[hybrid DFT (HSE06)] Ga11 Ge1 Hf12 Ta8 in #38: density of states within about 0.4 eV of the Fermi level = 0.320 states/eV per atom
[HISS] Rb1 Sb1 Te2 in #160: electron effective mass = 0.16 electron masses
[DFT-PBEsol] Cu2 La1 Sb2 in #67, substitutional Cd on the Sb site (4-fold site), 1 in 12: substitution energy = 0.0 eV
[rVV10] I4 Li1 Sc1 in #12, 2D sheet, 2 layers: electron affinity = 4.7 eV
[vdW-DF2] Cd2 La1 Mg4 Y1 in #123: volume = 25 Å³ per atom
[DFT (r2SCAN)] Cu1 In1 in #194, substitutional Ge on the In site, 1 in 12 (remark: doubtful: a reported test of magnetic order or of stability may not show what is said of it): mean distance from the doped site to its 6 nearest neighbours = 2.460 Å
[DFT-PBEsol] Cu2 Ge1 Se1 Te2 in #36, neutral Te vacancy defect, 36-atom cell, from the pure elements (remark: doubtful: it relaxed to a cell whose proportions differ from the given one's by over 8%): formation energy = 1.4 eV
[DFT (LDA)] Cu1 F3 Tl1 in #140: density of states within about 0.2 eV of the Fermi level = 0.250 states/eV per atom